{"formula": "amorphous In-Ga-O with In:Ga = 3:1", "case": "O atom (neighbours Ga at 1.86 Å (which has 4 O), In at 2.14 Å (6 O), In at 2.32 Å (6 O), In at 2.39 Å (6 O)), quenched, defect-free, sample ID 7, 1 eV broadening applied, energy calibrant: measured ZnO peak", "xc": "r2SCAN with half a core hole", "remark": "not checked against measurements; a learned potential made the glass", "peak cross-section of the O K-edge absorption (1st of 2 peaks) [Mb]": 1.34, "peak cross-section of the O K-edge absorption (2nd of 2 peaks) [Mb]": 1.17}
{"formula": "wurtzite AlN", "case": "Tc atom occupying an Al lattice site (Tc_{Al}), total magnetization (μB): 1 for q = +1, 0 for q = 0", "xc": "r2SCAN", "remark": "such values missed their lab check", "relaxation energy (charge +1, from the geometry of charge 0) [eV]": 0.66, "Huang Rhys factor (charge +1, from the geometry of charge 0)": 12, "effective phonon energy (charge +1, along the +1/0 configuration coordinate) [meV]": 43, "relaxation energy (charge 0, from the geometry of charge +1) [eV]": 0.65, "Huang Rhys factor (charge 0, from the geometry of charge +1)": 12, "effective phonon energy (charge 0, along the +1/0 configuration coordinate) [meV]": 43}
{"formula": "stack of 5 MoSe2 monolayers in AbA/BcB/AbA/BcB/CaC order from the bottom", "case": "registry given bottom first, anions in caps", "xc": "LDA", "remark": "not checked against measurements", "mean electrostatic potential at layer 2's atoms minus layer 1's (from the bottom) [mV]": -49.9, "mean electrostatic potential at layer 3's atoms minus layer 2's (from the bottom) [mV]": 61.3, "mean electrostatic potential at layer 4's atoms minus layer 3's (from the bottom) [mV]": -65.4, "mean electrostatic potential at layer 5's atoms minus layer 4's (from the bottom) [mV]": -81.1}
{"formula": "Al(CH₃CH(CH₂)CH₃)2Cp adsorbate on Al-terminated Ni₂Al₃(101̄1)", "xc": "rev-vdW-DF2", "remark": "an adsorbate's ring lies on the surface, and has nearly left its metal", "shortest bond from adsorbate Al to surface Al [Å]": 2.69, "shortest bond from adsorbate C to surface Al [Å]": 2.07, "longest Al-C bond length within the adsorbate [Å]": 2.36, "longest C-C bond length within the adsorbate [Å]": 1.57}